Calculations on the reaction TaCl5 → TaCl4* + Cl* at a full inhibitor layer of aniline (bound by aniline → C6H6N* + ½ H2; 1.9 per nm²), less one molecule per cell, on clean Ru(0001) (in-plane cell area 1.57 nm², pressure of the gas 10 Pa) with transition-state theory on r2SCAN+rVV10 (remark: not checked against measurements; the product can fall back, so it assumes a further step that takes 1 s; with estimated vibrations) yield a log10 of the net rate per site in s⁻¹ at 250 °C, ignoring competing reactions of 4.1, a log10 of the net rate per site in s⁻¹ at 400 °C, ignoring competing reactions of 3.8 and a log10 of the net rate per site in s⁻¹ at 550 °C, ignoring competing reactions of 3.4.

With transition-state theory on r2SCAN+rVV10, we obtain for the reaction O-H* + SiMe3(NMe2) → O-SiMe3* + HNMe2 (SiMe3(NMe2) = (dimethylamino)trimethylsilane) on hydroxylated monoclinic HfO2(-111), with 2.3 terminal OH and 2.3 bridging OH per nm² (1.31 nm² cell, gas at 10 Pa) (remark: this method missed its lab check on sticking probabilities; the adsorbed and transition states count from slightly different forms of the surface; the reference surface relaxed to a lower form) a log10 of the net rate per site in s⁻¹ at 150 °C, ignoring competing reactions of 0.5, a log10 of the net rate per site in s⁻¹ at 250 °C, ignoring competing reactions of -0.2, a log10 of the net rate per site in s⁻¹ at 350 °C, ignoring competing reactions of -0.7 and a log10 of the net rate per site in s⁻¹ at 450 °C, ignoring competing reactions of -1.0.

Calculations on the reaction O-H* + HfCl4 → O-HfCl3* + HCl at a full inhibitor layer of aniline (bound by aniline → C6H6N* + H*; 1.4 per nm²), less one molecule per cell, on dried amorphous SiO2, with strained, exposed Si and 1.4 free OH per nm² (1.45 nm² cell, gas at 10 Pa) with transition-state theory on ωB97M-V//r2SCAN+rVV10 (remark: not checked against measurements; one patch of a glass that a learned potential made; the slab has a lower form; with estimated vibrations) yield a log10 of the net rate per site in s⁻¹ at 150 °C, ignoring competing reactions of -3.2, a log10 of the net rate per site in s⁻¹ at 250 °C, ignoring competing reactions of -0.4 and a log10 of the net rate per site in s⁻¹ at 350 °C, ignoring competing reactions of -0.2.

Calculations on the reaction O-H* + MoO2Cl2 → O-MoO2Cl* + HCl at a full inhibitor layer of tris(dimethylamino)(methyl)silane (bound by SiMe(NMe2)3 + H* → SiC5H15N2* + C2H7N; 1.8 per nm²), less one molecule per cell, on amorphous Al$_{2}$O$_{3}$ with 7.2×10¹⁴ OH/cm² (in-plane cell area 1.11 nm², pressure of the gas 10 Pa) with transition-state theory on rev-vdW-DF2//r2SCAN+rVV10 (remark: not checked against measurements; one patch of a glass that a learned potential made; other bonds change too; the slab has a lower form; with estimated vibrations) yield a log10 of the net rate per site in s⁻¹ at 250 °C, ignoring competing reactions of 4.2, a log10 of the net rate per site in s⁻¹ at 400 °C, ignoring competing reactions of 4.1 and a log10 of the net rate per site in s⁻¹ at 550 °C, ignoring competing reactions of 3.9.

Calculations on the reaction N-H* + Ru(EtCp)2 → N-Ru(EtCp)* + EtCpH (Ru(EtCp)2 = bis(ethylcyclopentadienyl)ruthenium) at a full inhibitor layer of HCOOH (bound by HCOOH + NH2* → CHO2* + NH3; 4.3 per nm²), less one molecule per cell, on amorphous Si$_{3}$N$_{4}$ with surface densities of 4.3 NH$_{2}$ and 4.3 NH per nm² (in-plane cell area 1.16 nm², pressure of the gas 10 Pa) with transition-state theory on optB88-vdW//r2SCAN+rVV10 (remark: not checked against measurements; an unconfirmed saddle; crowded by its periodic images; its edge-sharing tetrahedra may be unusually reactive; one patch of a glass that a learned potential made; the separated products may be too high; the slab has a lower form; with estimated vibrations) yield a log10 of the net rate per site in s⁻¹ at 150 °C, ignoring competing reactions of -20.5, a log10 of the net rate per site in s⁻¹ at 250 °C, ignoring competing reactions of -16.6 and a log10 of the net rate per site in s⁻¹ at 350 °C, ignoring competing reactions of -14.2.

With transition-state theory on optB88-vdW//r2SCAN+rVV10, we obtain for the reaction Mo(CO)6 → Mo(CO)6* (between the inhibitors) at a full inhibitor layer of 2,2,6,6-tetramethyl-3,5-heptanedione (enol) (bound by Hthd → C11H19O2* + ½ H2; 1.3 per nm²) on bare W(110) (1.48 nm² cell, gas at 10 Pa) (remark: not checked against measurements; from a constrained structure, not a true saddle; its electronic state is in doubt; the top may be a constrained point on the way into the layer; with estimated vibrations) a log10 of the net rate per site in s⁻¹ at 150 °C, ignoring competing reactions of -10.7, a log10 of the net rate per site in s⁻¹ at 250 °C, ignoring competing reactions of -9.1 and a log10 of the net rate per site in s⁻¹ at 350 °C, ignoring competing reactions of -8.0.